formula  space group  theory  remark  mean electron mass [m_e]
MgTa$_2$O$_6$  C2/m, no. 12  HSE06  doubtful  1.44
SrGaAlS4  P4/nbm  HSE06  -  0.38